Compound; Method; Remark; ETS − EIS, with the adsorbed reactant as initial state [eV]
decomposition of adsorbed CH3C(C)CHC(C)CH3 to adsorbed CH3C(C)CH and adsorbed CH3CC on the Ru(0001) surface; optB88-vdW//rev-vdW-DF2; the same calculation in rev-vdW-DF2 missed its lab check; 1.55